Relaxed structures from a DFT study of these cases:
- an O vacancy with added S near the interface of amorphous La2O3 on amorphous SiO2
- an O vacancy near the interface of amorphous La2O3 on amorphous SiO2

They can include metastable forms and reference structures, such as a clean host or a free molecule. Learned potentials proposed many of the starting structures, and made any amorphous part.

A periodic cell (La36O123SSi35, charge -2), relaxed in r2SCAN:
195
Lattice="11 0 0 0 11 0 0 0 26.0342" pbc="T T T"
Si 1.244 3.983 0.13
La 4.905 10.527 0.128
O 5.795 8.014 0.306
O 0.895 8.246 0.31
La 1.492 0.892 0.54
O 7.499 10.887 0.629
La 8.63 3.043 0.721
O 10.073 0.47 0.763
La 10.27 6.543 0.837
O 2.633 3.534 0.862
O 0.044 3.401 1.06
O 3.009 10.175 1.083
La 2.796 7.053 1.31
O 6.312 3.438 1.555
O 8.794 5.077 2.069
La 7.299 8.972 2.36
O 5.475 10.377 2.545
O 0.797 6.038 2.562
O 9.635 8.443 2.608
O 8.658 2.046 2.828
O 4.211 5.886 2.81
O 1.343 0.901 2.933
La 6.584 5.367 2.895
La 10.119 0.032 3.248
La 6.386 1.597 3.342
La 3.069 3.865 3.312
O 2.588 8.26 3.35
La 3.279 10.575 3.404
La 10.19 3.934 3.732
O 6.494 7.542 4.024
La 0.31 7.6 4.198
O 8.043 10.324 4.331
O 6.642 3.837 4.495
O 3.749 2.097 4.619
O 1.298 3.754 4.795
La 4.095 7.326 4.888
O 10.315 1.766 4.999
O 0.432 9.921 5.065
O 9.874 5.754 5.19
O 3.817 5.074 5.401
La 1.536 1.509 5.519
O 6.261 1.276 5.797
O 3.385 10.111 5.844
La 7.598 8.479 5.931
O 1.877 7.317 6.162
La 8.493 1.01 6.251
La 5.265 3.433 6.308
La 1.871 5.02 6.811
O 5.482 8.043 6.851
La 1.542 9.467 7.064
La 8.986 5.429 7.312
O 7.558 10.248 7.509
La 5.101 10.624 7.487
O 1.745 2.616 7.57
O 8.823 2.942 7.626
O 8.992 7.762 7.643
O 6.666 4.973 7.905
O 10.655 0.043 7.981
O 3.758 4.717 8.253
O 10.995 4.935 8.317
O 5.321 1.973 8.448
O 2.948 10.753 8.603
La 5.145 6.597 8.753
La 10.743 2.346 8.899
La 9.207 9.63 9.111
La 7.221 3.093 9.328
La 3.291 2.657 9.352
O 5.253 9.224 9.733
O 8.881 1.464 10.132
O 8.796 4.814 10.35
S 2.683 7.168 10.36
La 0.131 5.731 10.457
O 1.025 3.45 10.642
O 10.37 8.043 10.587
La 3.153 10.054 10.712
O 5.992 6.489 11.12
O 2.76 1.222 11.177
O 8.41 9.888 11.456
O 4.049 3.825 11.597
La 6.384 8.803 11.626
O 6.542 2.683 11.658
La 8.442 1.15 12.255
La 7.882 5.335 12.295
O 5.05 10.639 12.379
Si 5.288 3.257 12.492
La 1.846 2.639 12.582
La 4.083 6.077 12.64
La 10.149 8.693 12.694
O 10.374 6.141 12.893
O 1.528 9.636 12.912
O 10.894 1.399 13.027
O 1.782 5.065 13.237
O 8.809 3.362 13.353
O 5.769 4.544 13.351
O 8.021 7.652 13.4
O 4.61 2.108 13.453
Si 4.758 0.501 13.688
O 5.507 7.688 13.856
Si 0.439 5.572 13.967
O 9.402 10.631 14.1
O 3.327 0.117 14.347
Si 2.025 10.132 14.346
Si 10.529 0.712 14.456
Si 6.933 7.729 14.607
O 6.052 0.354 14.692
Si 9.422 3.427 14.825
O 10.745 4.396 14.868
O 0.846 6.808 14.998
O 0.864 0.009 15.121
O 2.498 8.834 15.229
O 9.911 1.961 15.364
O 3.448 6.292 15.408
O 7.134 9.074 15.507
O 7.267 6.507 15.643
Si 2.185 7.344 15.721
O 8.23 4.043 15.776
Si 6.606 10.517 15.963
O 5.563 4.667 16.254
Si 7.152 5.087 16.384
Si 4.165 5.383 16.602
O 7.766 0.338 16.747
O 3.031 4.297 17.006
O 5.353 10.349 16.981
O 2.058 7.392 17.338
O 0.909 2.873 17.77
O 4.428 6.42 17.826
O 7.517 5.175 17.979
Si 8.222 1.145 18.064
O 9.829 1.331 18.16
O 7.498 2.591 18.172
Si 2.315 3.52 18.228
Si 3.291 7.438 18.399
Si 5.125 9.917 18.512
O 3.878 8.912 18.576
O 3.348 2.365 18.679
Si 10.678 2.562 18.783
O 9.683 3.843 18.903
Si 8.058 3.944 18.887
O 6.484 9.194 19.072
O 4.755 0.227 19.389
O 7.789 0.389 19.416
O 1.893 4.518 19.44
O 2.79 6.928 19.817
Si 3.684 1.325 19.874
Si 7.569 9.932 20.04
O 9.024 9.232 20.221
O 2.331 0.572 20.337
O 0.275 2.218 20.252
O 7.527 4.049 20.403
Si 2.446 5.544 20.563
Si 1.004 1.068 21.144
O 4.301 2.203 21.083
O 3.799 4.862 21.111
O 0.331 8.271 21.189
O 10.95 10.86 21.214
Si 10.217 9.433 21.334
O 6.815 10.101 21.44
O 1.41 5.964 21.742
Si 4.314 3.579 21.941
Si 7.385 3.819 21.997
O 2.864 8.053 22.244
Si 1.312 7.525 22.26
O 5.816 3.874 22.401
O 7.962 2.364 22.455
O 1.507 1.655 22.555
O 8.118 5.02 22.766
O 9.483 9.393 22.755
Si 6.262 10.089 22.929
O 4.707 9.693 23.065
O 3.371 3.423 23.241
Si 3.869 8.351 23.471
O 6.34 0.564 23.578
O 0.767 7.85 23.735
Si 2.335 2.27 23.823
O 4.946 7.217 23.826
O 7.136 9.056 23.805
Si 7.536 1.648 23.869
O 8.948 7.134 24.03
Si 8.714 8.711 23.977
Si 8.29 5.653 24.254
O 8.791 0.843 24.526
O 1.001 10.409 24.732
O 3.272 1.369 24.77
O 1.23 3.007 24.774
O 3.005 8.628 24.813
O 6.974 2.717 24.895
Si 1.323 8.886 24.945
O 6.858 5.894 24.982
O 9.249 4.863 25.224
Si 5.524 6.775 25.325
O 9.196 9.325 25.39
La 4.827 3.357 25.872
O 1.219 5.543 25.861
Si 8.907 10.877 25.88
O 4.47 5.746 25.956

A periodic cell (La36O123SSi35, charge -1, net moment 1 μB), relaxed in r2SCAN:
195
Lattice="11 0 0 0 11 0 0 0 26.0342" pbc="T T T"
La 4.914 10.524 0.049
Si 1.28 3.932 0.147
O 5.713 8.027 0.286
O 0.893 8.227 0.305
La 1.4 0.851 0.474
O 7.452 10.855 0.566
O 10.01 0.467 0.771
La 8.629 3.011 0.754
La 10.291 6.495 0.847
O 2.666 3.421 0.869
O 3.013 10.284 1.046
O 0.055 3.367 1.056
La 2.813 7.073 1.288
O 6.175 3.401 1.609
O 8.787 5.045 2.075
La 7.277 9.028 2.381
O 5.433 10.495 2.493
O 0.807 6.021 2.587
O 9.595 8.444 2.623
O 4.214 5.931 2.8
O 1.318 0.871 2.873
O 8.637 2.055 2.862
La 6.578 5.373 2.894
La 10.106 0.036 3.263
La 3.04 3.95 3.296
O 2.592 8.272 3.331
La 6.357 1.609 3.447
La 3.221 10.555 3.387
La 10.16 3.94 3.786
O 6.47 7.573 4.006
La 0.301 7.604 4.205
O 3.846 2.075 4.321
O 7.986 10.362 4.323
O 6.733 3.92 4.546
O 1.312 3.752 4.805
La 4.094 7.334 4.89
O 10.347 1.76 5.009
O 0.437 9.932 5.039
O 9.912 5.766 5.221
O 3.826 5.07 5.379
La 1.565 1.529 5.494
O 6.295 1.357 5.832
O 3.358 10.222 5.837
La 7.578 8.494 5.943
O 1.891 7.339 6.147
La 8.534 1.014 6.301
La 5.337 3.531 6.354
La 1.878 5.04 6.824
O 5.462 8.076 6.839
La 1.54 9.494 7.069
La 9.005 5.446 7.35
O 1.785 2.612 7.541
O 7.55 10.26 7.515
La 5.097 10.647 7.524
O 8.851 2.954 7.633
O 8.974 7.777 7.643
O 6.675 4.989 7.902
O 10.641 0.051 7.954
O 3.781 4.751 8.232
O 0.024 4.939 8.33
O 5.327 2.002 8.459
O 2.944 10.718 8.611
La 5.155 6.643 8.788
La 10.775 2.352 8.909
La 9.21 9.63 9.129
La 3.309 2.697 9.367
La 7.252 3.098 9.352
O 5.263 9.222 9.729
O 8.907 1.476 10.132
O 8.802 4.829 10.339
S 2.697 7.167 10.362
La 0.152 5.735 10.484
O 1.044 3.457 10.639
O 10.386 8.057 10.585
La 3.146 10.056 10.738
O 6.001 6.509 11.121
O 2.759 1.233 11.157
O 8.417 9.897 11.455
O 4.063 3.834 11.594
La 6.389 8.82 11.647
O 6.554 2.683 11.661
La 8.463 1.159 12.268
La 7.893 5.348 12.304
O 5.039 10.647 12.377
Si 5.3 3.263 12.493
La 1.863 2.639 12.594
La 4.09 6.084 12.66
La 10.156 8.7 12.705
O 10.369 6.147 12.893
O 1.537 9.644 12.911
O 10.913 1.406 13.034
O 1.775 5.071 13.215
O 5.782 4.552 13.347
O 4.612 2.116 13.449
O 8.819 3.373 13.352
O 8.024 7.664 13.4
Si 4.759 0.509 13.691
O 5.514 7.694 13.858
Si 0.44 5.577 13.965
O 9.411 10.64 14.092
O 3.325 0.132 14.346
Si 2.032 10.135 14.35
Si 10.54 0.716 14.463
Si 6.939 7.735 14.614
O 6.058 0.356 14.684
Si 9.429 3.433 14.829
O 10.753 4.401 14.868
O 0.853 6.818 14.983
O 0.866 0.002 15.127
O 2.515 8.833 15.222
O 9.916 1.965 15.364
O 3.449 6.285 15.401
O 7.14 9.081 15.508
O 7.274 6.507 15.639
Si 2.191 7.345 15.716
O 8.235 4.045 15.778
Si 6.603 10.522 15.964
O 5.567 4.667 16.246
Si 7.155 5.088 16.385
Si 4.165 5.375 16.597
O 7.755 0.347 16.755
O 3.033 4.286 16.994
O 5.341 10.349 16.968
O 2.058 7.388 17.33
O 0.899 2.873 17.764
O 4.425 6.411 17.822
O 7.516 5.178 17.98
Si 8.211 1.149 18.075
O 9.818 1.333 18.16
O 7.488 2.595 18.189
Si 2.313 3.508 18.214
Si 3.291 7.433 18.392
Si 5.121 9.912 18.499
O 3.877 8.906 18.568
O 3.339 2.345 18.662
Si 10.672 2.562 18.781
O 9.678 3.843 18.915
Si 8.053 3.95 18.893
O 6.486 9.191 19.049
O 4.755 0.217 19.385
O 7.784 0.388 19.427
O 1.906 4.504 19.433
O 2.79 6.923 19.812
Si 3.679 1.313 19.861
Si 7.564 9.921 20.027
O 0.273 2.208 20.247
O 9.02 9.223 20.211
O 2.33 0.559 20.336
O 7.52 4.069 20.411
Si 2.457 5.534 20.549
Si 0.999 1.054 21.134
O 4.295 2.197 21.069
O 3.813 4.862 21.106
O 0.326 8.255 21.181
O 10.945 10.845 21.218
Si 10.212 9.418 21.322
O 6.802 10.064 21.431
O 1.424 5.948 21.734
Si 4.314 3.57 21.926
Si 7.379 3.822 21.999
Si 1.31 7.507 22.241
O 2.854 8.066 22.235
O 5.81 3.852 22.419
O 1.499 1.642 22.549
O 7.969 2.371 22.454
O 9.478 9.357 22.744
O 8.095 5.018 22.793
Si 6.267 10.08 22.922
O 4.71 9.694 23.103
O 3.371 3.414 23.231
Si 3.86 8.344 23.46
O 6.349 0.561 23.563
O 0.768 7.798 23.729
Si 2.339 2.255 23.803
O 4.936 7.201 23.803
O 7.134 9.052 23.814
Si 7.547 1.645 23.858
Si 8.713 8.693 23.975
O 8.938 7.117 24.065
Si 8.275 5.639 24.28
O 8.801 0.831 24.506
O 3.27 1.345 24.748
O 0.964 10.364 24.702
O 1.243 2.99 24.774
O 2.997 8.612 24.812
O 6.994 2.703 24.908
Si 1.307 8.845 24.923
O 6.842 5.886 25.019
O 9.231 4.845 25.255
Si 5.497 6.774 25.308
O 9.203 9.313 25.382
La 4.843 3.381 25.791
O 1.282 5.5 25.915
O 4.443 5.732 25.927
Si 8.878 10.857 25.853

A periodic cell (La36O123SSi35), relaxed in r2SCAN:
195
Lattice="11 0 0 0 11 0 0 0 26.0342" pbc="T T T"
La 4.932 10.457 0.03
Si 1.36 3.892 0.072
O 5.718 8.098 0.232
O 0.946 8.226 0.329
La 1.367 0.853 0.473
O 7.429 10.849 0.541
La 8.734 2.988 0.745
O 9.993 0.436 0.786
O 2.745 3.348 0.806
O 0.13 3.296 0.947
La 10.334 6.468 0.877
O 3.052 10.423 1.068
La 2.814 7.065 1.357
O 6.072 3.289 1.532
O 8.806 4.993 2.131
La 7.288 9.005 2.422
O 5.419 10.586 2.4
O 0.911 6.111 2.559
O 9.555 8.316 2.554
O 8.636 2.053 2.832
La 6.511 5.35 2.779
O 1.34 0.864 2.921
O 4.144 5.789 2.881
La 10.092 0.037 3.269
La 2.83 3.872 3.274
La 6.397 1.56 3.412
O 2.696 8.312 3.378
La 3.224 10.603 3.453
O 6.434 7.518 3.977
O 4.015 2.155 4.137
La 9.771 3.93 4.107
La 0.247 7.597 4.214
O 7.941 10.312 4.282
O 6.964 4.075 4.525
O 1.099 3.707 4.782
La 4.05 7.182 4.941
O 10.246 1.698 4.988
O 0.244 9.846 5.001
O 3.65 4.955 5.563
O 10.052 5.778 5.564
La 1.412 1.54 5.65
O 6.412 1.474 5.722
La 7.496 8.513 6.018
O 3.033 10.644 5.977
O 1.831 7.387 6.101
La 5.372 3.468 6.189
La 8.57 0.987 6.384
La 1.503 5.124 6.723
O 5.332 8.15 6.763
La 1.331 9.471 7.111
O 7.435 10.309 7.493
O 1.617 2.753 7.639
O 8.818 3.009 7.611
La 8.834 5.532 7.711
La 4.936 10.498 7.721
O 8.864 7.861 7.813
O 10.592 0.199 7.888
O 6.328 4.909 8.012
O 5.061 2.011 8.311
O 10.935 5.137 8.514
O 2.919 9.897 8.728
O 2.915 5.373 8.825
La 5.03 6.772 8.961
La 10.669 2.574 9.102
La 9.094 9.805 9.23
La 7.092 2.909 9.275
La 3.236 3.035 9.352
O 5.767 8.965 9.532
O 8.872 1.328 10.095
O 8.561 4.568 10.106
La 1.025 5.961 10.358
O 0.034 8.931 10.569
O 2.337 1.405 10.79
O 1.059 3.755 10.754
La 2.203 10.129 10.874
O 6.158 6.476 11.201
S 3.247 7.563 11.219
O 6.454 2.294 11.55
O 8.347 9.828 11.534
O 4.141 3.778 11.581
La 6.154 8.829 11.701
La 8.043 5.359 12.111
La 8.464 1.114 12.293
O 4.609 10.587 12.335
Si 5.363 3.091 12.42
La 1.923 2.696 12.607
O 10.672 6.285 12.625
La 10.154 8.787 12.743
O 0.028 1.455 13.086
La 4.35 5.923 13.055
O 6.049 4.308 13.229
O 1.373 9.755 13.205
O 8.807 3.348 13.26
O 1.93 5.049 13.321
O 4.542 2.06 13.419
O 8.147 7.563 13.416
Si 4.628 0.438 13.675
Si 0.535 5.666 13.857
O 5.647 7.637 14.034
O 9.475 10.724 14.107
O 3.27 0.204 14.534
O 6.025 0.211 14.53
Si 10.582 0.818 14.522
Si 1.966 10.23 14.611
Si 9.404 3.515 14.738
O 10.668 4.556 14.687
Si 7.123 7.726 14.664
O 0.882 6.876 14.946
O 9.927 2.093 15.344
O 0.828 0.151 15.356
O 7.361 9.137 15.444
O 3.454 6.374 15.487
O 2.451 8.925 15.46
O 8.219 4.086 15.712
O 7.455 6.599 15.789
Si 2.155 7.388 15.797
Si 6.653 10.508 15.867
O 5.599 4.82 16.177
Si 7.212 5.143 16.402
O 7.731 0.46 16.622
Si 4.192 5.444 16.656
O 5.425 10.236 16.893
O 3.092 4.312 17.008
O 2.021 7.321 17.415
O 0.928 2.91 17.745
O 4.443 6.435 17.907
Si 8.237 1.152 17.987
O 7.541 5.148 18
O 9.847 1.336 18.09
O 7.511 2.584 18.191
Si 2.341 3.535 18.213
Si 3.28 7.447 18.445
Si 5.152 9.879 18.439
O 3.857 8.933 18.538
O 3.361 2.367 18.653
Si 10.709 2.539 18.754
O 9.708 3.81 18.944
Si 8.086 3.923 18.906
O 6.472 9.135 19.068
O 4.821 0.236 19.262
O 7.827 0.309 19.291
O 1.934 4.531 19.435
Si 3.745 1.301 19.802
O 2.826 6.947 19.884
Si 7.578 9.897 19.989
O 0.34 2.143 20.203
O 9.022 9.187 20.225
O 2.418 0.517 20.291
O 7.543 4.049 20.421
Si 2.497 5.529 20.572
O 4.387 2.165 21.02
Si 1.077 0.991 21.085
O 3.858 4.83 21.093
O 0.306 8.18 21.204
O 0.026 10.778 21.161
Si 10.234 9.387 21.309
O 6.835 10.156 21.396
O 1.487 5.92 21.787
Si 4.373 3.53 21.884
Si 7.417 3.806 22.003
O 2.84 8.109 22.243
Si 1.322 7.483 22.264
O 5.848 3.837 22.435
O 1.595 1.544 22.519
O 8.003 2.354 22.462
O 8.131 4.998 22.805
O 9.527 9.392 22.75
Si 6.299 10.096 22.884
O 4.743 9.699 23.071
O 3.44 3.346 23.194
Si 3.867 8.375 23.442
O 6.377 0.551 23.588
O 7.156 9.032 23.747
Si 2.421 2.179 23.77
O 4.916 7.202 23.786
O 0.804 7.784 23.763
Si 7.573 1.64 23.865
Si 8.738 8.697 23.947
O 8.967 7.121 24.026
Si 8.302 5.655 24.273
O 8.829 0.836 24.521
O 1.322 2.952 24.703
O 0.973 10.361 24.724
O 3.362 1.319 24.766
O 3.043 8.669 24.82
O 7.021 2.701 24.917
Si 1.338 8.845 24.939
O 6.851 5.916 24.996
O 9.23 4.876 25.286
Si 5.519 6.827 25.277
O 9.191 9.302 25.373
La 4.887 3.514 25.674
O 1.37 5.466 25.904
Si 8.866 10.84 25.851
O 4.51 5.787 25.98

A periodic cell (La36O123SSi35, charge +1, net moment 1 μB), relaxed in r2SCAN:
195
Lattice="11 0 0 0 11 0 0 0 26.0342" pbc="T T T"
O 4.554 5.764 0.007
La 4.921 10.437 0.031
Si 1.355 3.884 0.064
O 5.737 8.085 0.261
O 0.94 8.197 0.341
La 1.35 0.851 0.454
O 7.422 10.828 0.577
La 8.719 2.971 0.737
O 9.986 0.422 0.797
O 2.736 3.344 0.809
O 0.121 3.295 0.938
La 10.324 6.44 0.876
O 3.038 10.442 1.072
La 2.8 7.021 1.357
O 6.085 3.249 1.528
O 8.768 4.987 2.151
La 7.265 8.968 2.441
O 5.404 10.546 2.425
O 0.887 6.082 2.58
O 9.552 8.346 2.589
O 8.617 2.026 2.826
La 6.463 5.291 2.778
O 1.319 0.908 2.946
O 4.1 5.729 2.921
La 10.068 0.022 3.26
La 2.738 3.818 3.266
La 6.378 1.515 3.397
O 2.666 8.29 3.373
La 3.173 10.595 3.446
O 6.412 7.48 4.013
O 4.072 2.218 4.111
La 9.69 3.905 4.13
La 0.232 7.596 4.203
O 7.923 10.29 4.339
O 6.985 3.99 4.533
O 1.039 3.651 4.833
La 4.014 7.155 4.929
O 10.146 1.667 5.01
O 0.293 9.867 4.994
O 3.608 4.953 5.632
O 10.046 5.765 5.603
La 1.271 1.504 5.723
O 6.269 1.334 5.778
O 3.047 10.633 5.928
La 5.318 3.419 6.132
O 1.814 7.38 6.126
La 7.412 8.525 6.059
La 8.478 0.952 6.398
La 1.452 5.112 6.718
O 5.283 8.084 6.815
La 1.325 9.469 7.094
O 8.775 3.006 7.584
O 7.33 10.315 7.648
La 4.828 10.65 7.591
O 1.521 2.768 7.699
La 8.811 5.539 7.701
O 10.542 0.182 7.804
O 8.758 7.858 7.852
O 6.328 4.869 7.994
O 4.987 2.036 8.287
O 10.92 5.214 8.569
O 2.785 10.274 8.685
La 4.994 6.633 8.84
O 2.918 5.369 8.864
La 10.577 2.683 9.148
La 7.048 2.875 9.246
La 9.174 9.841 9.214
La 3.169 2.994 9.38
O 5.287 8.956 9.598
O 8.862 1.317 10.096
O 8.572 4.483 10.091
La 1.077 5.983 10.37
O 0.075 8.966 10.558
O 1.041 3.772 10.775
La 2.219 10.232 10.878
O 2.433 1.468 10.967
S 3.39 7.705 11.054
O 6.199 6.499 11.182
O 6.448 2.343 11.54
O 8.327 9.819 11.489
O 4.141 3.842 11.579
La 6.209 8.814 11.759
La 8.064 5.346 12.082
La 8.437 1.129 12.293
O 4.729 10.606 12.348
Si 5.354 3.132 12.415
O 10.652 6.334 12.616
La 1.908 2.778 12.691
La 10.161 8.809 12.727
O 0.051 1.433 13.049
La 4.382 5.97 12.999
O 8.827 3.351 13.241
O 6.048 4.351 13.223
O 1.968 5.212 13.178
O 1.406 9.695 13.185
O 4.541 2.096 13.411
O 8.145 7.58 13.398
Si 4.664 0.474 13.677
Si 0.564 5.718 13.812
O 5.66 7.685 13.995
O 9.474 10.733 14.074
O 3.281 0.2 14.485
Si 10.6 0.809 14.491
O 6.048 0.292 14.561
O 10.794 4.491 14.572
Si 1.995 10.206 14.585
Si 9.464 3.523 14.705
Si 7.134 7.754 14.658
O 0.905 6.87 14.951
O 0.842 0.121 15.313
O 9.963 2.095 15.312
O 2.498 8.909 15.434
O 7.366 9.177 15.404
O 3.49 6.351 15.46
O 8.321 4.169 15.679
O 7.445 6.636 15.788
Si 2.197 7.373 15.79
Si 6.672 10.543 15.877
O 5.653 4.809 16.167
Si 7.259 5.164 16.395
O 7.77 0.458 16.641
Si 4.236 5.424 16.639
O 5.443 10.25 16.889
O 3.136 4.288 16.981
O 2.063 7.308 17.402
O 0.961 2.906 17.731
O 4.477 6.418 17.887
Si 8.27 1.159 18.006
O 7.593 5.159 17.988
O 9.88 1.339 18.092
O 7.551 2.599 18.174
Si 2.375 3.531 18.199
Si 3.322 7.434 18.438
Si 5.178 9.882 18.436
O 3.895 8.921 18.52
O 3.388 2.365 18.656
Si 10.746 2.543 18.75
O 9.749 3.817 18.937
Si 8.128 3.932 18.902
O 6.508 9.15 19.052
O 4.839 0.231 19.265
O 7.851 0.332 19.317
O 1.964 4.545 19.402
Si 3.762 1.294 19.805
O 2.868 6.946 19.88
Si 7.595 9.909 19.999
O 0.376 2.15 20.199
O 9.035 9.198 20.242
O 2.435 0.508 20.289
O 7.581 4.046 20.417
Si 2.515 5.528 20.559
O 4.399 2.154 21.028
Si 1.098 0.99 21.082
O 3.863 4.818 21.094
O 0.323 8.189 21.215
O 0.037 10.787 21.171
Si 10.25 9.394 21.324
O 6.826 10.145 21.398
O 1.493 5.917 21.765
Si 4.39 3.524 21.884
Si 7.439 3.797 21.998
Si 1.331 7.472 22.266
O 2.855 8.086 22.262
O 5.868 3.837 22.422
O 1.617 1.54 22.518
O 8.01 2.34 22.464
O 8.152 4.983 22.811
O 9.546 9.392 22.769
Si 6.304 10.076 22.891
O 4.752 9.674 23.108
O 3.469 3.34 23.206
Si 3.872 8.35 23.468
O 6.38 0.532 23.597
O 7.168 9.01 23.745
Si 2.436 2.178 23.767
O 4.912 7.172 23.827
O 0.815 7.758 23.771
Si 7.571 1.628 23.865
O 8.989 7.108 24.038
Si 8.75 8.684 23.953
Si 8.317 5.644 24.275
O 8.817 0.829 24.547
O 1.33 2.952 24.696
O 0.97 10.335 24.74
O 3.362 1.315 24.776
O 3.045 8.649 24.847
O 7.015 2.693 24.913
O 6.871 5.908 25.007
Si 1.337 8.819 24.951
O 9.24 4.862 25.296
Si 5.54 6.81 25.308
O 9.181 9.288 25.39
La 4.884 3.49 25.666
O 1.368 5.461 25.911
Si 8.853 10.822 25.869

A periodic cell (La36O123SSi35, charge +2), relaxed in r2SCAN:
195
Lattice="11 0 0 0 11 0 0 0 26.0342" pbc="T T T"
O 4.552 5.833 0.038
Si 1.411 3.895 0.095
O 5.727 8.155 0.236
O 0.918 8.203 0.255
La 1.364 0.822 0.437
O 7.446 10.899 0.503
O 9.988 0.5 0.811
La 8.745 2.989 0.763
La 10.421 6.385 0.825
O 2.776 3.354 0.865
O 0.149 3.383 0.982
O 3.051 10.346 1.008
La 2.856 7.265 1.308
O 6.123 3.336 1.569
O 8.82 4.999 2.199
La 7.297 9.092 2.313
O 5.437 10.735 2.315
O 1.006 6.18 2.535
O 9.551 8.498 2.607
La 6.485 5.391 2.78
O 1.314 0.822 2.922
O 8.643 2.093 2.934
O 4.137 5.908 2.905
La 2.661 4.19 3.249
La 10.108 0.041 3.301
La 6.406 1.615 3.4
O 2.689 8.427 3.359
La 3.275 10.656 3.354
O 6.407 7.596 3.911
La 9.594 3.96 4.196
La 0.154 7.597 4.225
O 7.886 10.402 4.244
O 3.715 2.385 4.302
O 6.956 4.001 4.529
O 0.962 4.096 4.915
La 4.031 7.338 4.921
O 10.332 1.774 5.074
O 0.027 9.766 5.159
La 1.599 1.783 5.454
O 9.384 6.336 5.463
O 3.72 5.137 5.646
O 6.206 1.329 5.759
La 7.601 8.393 5.821
O 3.082 10.623 5.816
O 1.765 7.456 6.123
La 5.329 3.511 6.199
La 8.51 0.928 6.299
O 5.39 8.299 6.685
La 1.731 5.239 6.942
La 1.406 9.631 7.042
O 7.528 10.24 7.439
La 5.039 10.732 7.402
O 1.801 2.775 7.566
O 8.724 2.961 7.569
La 8.775 5.473 7.567
O 6.451 4.89 7.914
O 10.537 0.011 7.995
O 7.957 7.569 8.17
O 5.193 2.091 8.341
O 10.876 4.939 8.377
O 2.95 10.836 8.646
La 5.574 6.997 8.758
La 10.665 2.34 8.853
O 3.495 5.434 8.852
La 9.046 9.586 9.18
La 3.204 2.571 9.426
La 7.118 3.041 9.35
S 2.708 6.669 9.718
O 5.238 9.214 9.799
O 8.81 1.445 10.069
O 8.678 4.822 10.349
O 10.526 8.05 10.53
O 0.969 3.35 10.618
La 0.05 5.621 10.565
La 3.106 10.02 10.712
O 2.734 1.169 11.18
O 5.932 6.593 11.211
O 8.424 9.857 11.427
O 4.001 3.774 11.586
O 6.477 2.59 11.664
La 6.369 8.868 11.811
La 8.464 1.164 12.254
La 7.832 5.338 12.373
O 4.908 10.614 12.382
Si 5.23 3.192 12.49
La 1.811 2.617 12.63
La 4.114 6.053 12.664
La 10.163 8.686 12.693
O 1.638 9.48 12.845
O 10.289 6.142 12.928
O 10.934 1.282 12.986
O 1.71 5.127 13.015
O 8.841 3.337 13.315
O 5.721 4.503 13.315
O 8.02 7.684 13.387
O 4.535 2.078 13.473
Si 4.694 0.469 13.72
Si 0.433 5.554 13.92
O 5.537 7.634 13.914
O 9.336 10.604 14.022
Si 2.049 9.999 14.317
O 3.264 0.089 14.379
Si 10.522 0.61 14.421
O 6.042 0.287 14.636
O 10.859 4.271 14.748
Si 6.977 7.712 14.655
Si 9.482 3.368 14.792
O 0.883 6.73 14.974
O 0.793 10.777 15.042
O 2.574 8.711 15.168
O 9.955 1.889 15.304
O 3.479 6.162 15.355
O 7.172 9.067 15.524
O 7.377 6.459 15.609
Si 2.238 7.237 15.704
O 8.331 4.02 15.75
Si 6.626 10.518 15.957
O 5.664 4.627 16.218
Si 7.245 5.052 16.389
Si 4.242 5.297 16.576
O 7.777 0.384 16.703
O 3.127 4.199 16.983
O 5.375 10.35 16.962
O 2.118 7.301 17.31
O 0.974 2.808 17.756
O 4.497 6.368 17.767
O 7.622 5.161 17.969
Si 8.256 1.14 18.052
O 9.867 1.308 18.137
O 7.553 2.592 18.205
Si 2.386 3.446 18.21
Si 3.363 7.378 18.363
O 3.929 8.859 18.519
Si 5.172 9.867 18.486
O 3.414 2.3 18.689
Si 10.745 2.512 18.78
O 9.766 3.806 18.927
Si 8.147 3.939 18.902
O 6.54 9.139 19.018
O 4.825 0.154 19.4
O 7.822 0.347 19.381
O 1.964 4.468 19.403
O 2.891 6.873 19.795
Si 3.757 1.255 19.871
Si 7.617 9.882 19.987
O 0.354 2.15 20.245
O 9.077 9.203 20.193
O 2.411 0.495 20.343
O 7.612 4.1 20.42
Si 2.521 5.488 20.52
Si 1.082 0.998 21.13
O 4.388 2.132 21.088
O 3.86 4.795 21.096
O 0.381 8.219 21.137
O 0.014 10.806 21.246
Si 10.27 9.383 21.297
O 6.857 10.03 21.4
O 1.504 5.924 21.714
Si 4.399 3.523 21.905
Si 7.449 3.859 21.999
Si 1.374 7.485 22.188
O 2.91 8.078 22.203
O 5.879 3.864 22.421
O 8.039 2.418 22.483
O 1.624 1.568 22.553
O 9.547 9.294 22.732
O 8.129 5.064 22.826
Si 6.351 10.054 22.891
O 4.79 9.683 23.132
O 3.498 3.356 23.253
Si 3.899 8.347 23.431
O 6.451 0.531 23.552
O 0.833 7.783 23.684
Si 2.464 2.186 23.79
O 4.937 7.173 23.817
O 7.195 9.004 23.789
Si 7.598 1.667 23.858
Si 8.78 8.684 23.98
O 9.021 7.115 24.192
Si 8.311 5.655 24.315
O 8.88 0.908 24.524
O 0.98 10.359 24.699
O 3.395 1.308 24.791
O 1.366 2.932 24.753
O 3.039 8.65 24.79
O 6.997 2.678 24.942
Si 1.335 8.832 24.869
O 6.87 5.918 25.063
O 9.226 4.82 25.305
Si 5.546 6.852 25.313
O 9.242 9.364 25.372
La 4.904 3.567 25.691
Si 8.896 10.893 25.832
O 1.442 5.467 25.893
La 4.932 10.527 25.953
